Computed values

r2SCAN+D3(BJ) predicts that a neutral vacancy on the sulfur sublattice (V_{S}) in Hf3 S1 Se5 in P3m1 (relative to the pure elements, supercell of 36 atoms) has an E_f of 4.77 eV.
PET-OMat-S (machine-learned potential) predicts that a neutral vacancy on the phosphorus sublattice (V_{P}) (next to 4 Ta and 2 W) in Mo1 P3 Ta1 W1 in Amm2 (relative to the pure elements, supercell of 30 atoms) has an E_f of 3.53 eV.
DFT-PBEsol predicts that a neutral Al vacancy in GaAlO3 in R32 (40-atom cell, from the pure elements) has an E_f of 12.22 eV.
PET-OMat-S (machine-learned potential) predicts that a neutral N interstitial in beta-Ge3N4 in P63/m (42-atom cell, N-rich) has an E_f of 4.53 eV.
DFT-PBEsol gives a neutral vacancy on the indium sublattice (V_{In}) in Ge1 In2 O7 Si1 in Cm (relative to the pure elements, supercell of 33 atoms) an E_f of 9.57 eV.
DFT-PBEsol predicts that a neutral vacancy on the niobium sublattice (V_{Nb}) in Nb1 O4 Y1 in P2_1 (relative to the pure elements, supercell of 24 atoms) has an E_f of 14.18 eV.
DFT-r2SCAN gives a neutral vacancy on the silicon sublattice (V_{Si}) (site 1 of 5) in C6 Si5 Sn1 in Cm (relative to the pure elements, supercell of 36 atoms) an E_f of 7.40 eV.
PBE+D3(BJ) gives the neutral indium self-interstitial (In_{i}) in As3 B1 In2 in P3m1 (24-atom supercell, +3% in-plane biaxial strain, (0001)-oriented in the ordered crystal's frame, pure-element reservoirs) (remark: doubtful: it includes the strain energy of another functional's geometry) an E_f of 0.68 eV.
r2SCAN+rVV10 gives a neutral tungsten-on-molybdenum antisite (W_{Mo}) (next to 6 S) in ordered Mo0.5W0.5S1.5Se0.5 in P3m1 (relative to the pure elements, supercell of 36 atoms) (remark: doubtful: it includes the strain energy of another functional's geometry) an E_f of 0.25 eV.
DFT-PBEsol gives the neutral arsenic self-interstitial (As_{i}) in chalcopyrite MgSnAs2 (relative to the pure elements, supercell of 32 atoms) (remark: doubtful) an E_f of 1.71 eV.
DFT-PBE gives a neutral Al vacancy in Al2Cu in P-3m1 (27-atom cell, Cu-rich) an E_f of 1.04 eV.
PET-OMAD-S (machine-learned potential) gives a neutral vacancy on the nitrogen sublattice (V_{N}) (next to 4 Hf and 2 Ti) in Hf1 N3 Ti2 in I4/mmm (relative to the pure elements, supercell of 30 atoms) an E_f of 3.41 eV.